First-principles data

* Ce3Co11B4 (space group P6/mmm): r2SCAN meta-GGA site-projected magnetic moment of B -0.03 μ_B
* BaLaZnAmO5 (space group Fmmm): r2SCAN meta-GGA site-projected magnetic moment of Am 5.35 μ_B